First-principles data

MgNa2Ba (Fm-3m), in the unit cell of BaCa2Mg / rev-vdW-DF2 / computed energy gap 0.00 eV
SnZn2GeP4 (I-4) / DFT-HSE06 / computed energy gap 1.89 eV
CH4 (I-43m) / DD-r2SCANH / computed energy gap 12.80 eV
FePd2Cu (Fmmm) / vdW-DF-cx / computed energy gap 0.00 eV
zirconium disulfide (C2/m) / GW (G0W0 from r2SCAN) / computed energy gap 1.88 eV [measured: ZrS2 (phase not stated): band gap 1.68 eV (single crystal, 298 K, indirect, E perpendicular to c, optical transmission)]
Ga2In2NSb3 (P3m1) / HSEsol / computed energy gap 0.00 eV
Nb2Ni (P63/mmc) / HSE12s / computed energy gap 0.00 eV
Al2Ga3P4As (R3m) / DFT-PBEsol / computed energy gap 1.31 eV
Sr4N2Se (Cmcm) / DFT-PBEsol / computed energy gap 0.40 eV
PbCa3F8 (Pm-3m) / DFT-HSE06 / computed energy gap 6.46 eV
CuLa2Si (Fm-3m) / DFT-HSE06 / computed energy gap 0.00 eV
zinc-blende aluminum nitride, biaxially strained by +3% in the (001) plane, cell otherwise fixed / mBEEF / computed energy gap 3.93 eV [measured: unstrained AlN (zincblende, F-43m): band gap 5.34 eV]
La5YAu4In2 (I4mm) / DFT-HSE06 / computed energy gap 0.00 eV
Zn2CdCaS4 (Amm2), -0.75% axial strain in the [100] direction / r2SCANh / computed energy gap 2.78 eV
ZrV2CuN (P4/mmm) / r2SCAN+SOC / computed energy gap 0.00 eV
Zn2Mg3Te5 (I-4m2), +2.25% axial strain along [001] at fixed cross-section / HSE12s / computed energy gap 2.57 eV
Ta2CSi (Pmc21) / DFT-HSE06 / computed energy gap 0.00 eV
Sn2GeSi9 (P3m1), -1.2% uniaxial strain along [0001] / PBEsol+SOC / computed energy gap 0.00 eV
ZnNiMg (Imma), in the unit cell of MgIrZn / DFT-r2SCAN / computed energy gap 0.00 eV
Ga2HgS2Se2 (C2) / evGW0@r2SCAN / computed energy gap 2.45 eV
Cu2CdGeSSe3 (Cm) / BEEF-vdW / computed energy gap 0.00 eV
CuCoZr4 (Cmmm) / r2SCAN+rVV10 / computed energy gap 0.00 eV
Cu2Sc2SO3 (Cm) / evGW0@PBEsol / computed energy gap 2.50 eV
Li2Cd2PBi (R3m) / DFT-PBEsol / computed energy gap 0.00 eV
ScHfZr2N (P4/mmm) / HSEsol+SOC / computed energy gap 0.00 eV
MoPt (Pmma), +3.6% shear strain between [010] and [001] / HISS / computed energy gap 0.00 eV
MoSi2-type AlAu2, (001) plane strained biaxially by +0.5% / DFT-HSE06 / computed energy gap 0.00 eV [measured: unstrained AlAu2 (phase not stated): band gap 0 eV (metallic, no gap)]
ZrAuCl6 (P-1), -3% biaxial strain in the (010) plane, other dimensions held / r2SCAN+D3(BJ)-ATM / computed energy gap 0.00 eV
Be3CdSeTe3 (Amm2) / HSE03 / computed energy gap 2.45 eV
Al4P3Sb (R3m), +2.4% axial strain along [0001] at fixed cross-section / DFT-PBEsol / computed energy gap 0.00 eV
Mg2Zn3O5 (I-4m2), -1% biaxial strain in the (001) plane / DFT-PBEsol / computed energy gap 1.31 eV [measured: Zn0.6Mg0.4O (alloy, wurtzite, P63mc): optical gap 4.35 eV (film, 298 K, approximate, excitonic absorption edge, barrier layers, optical transmittance)]
ZrMo4N4 (I4/m) / HSEsol / computed energy gap 0.00 eV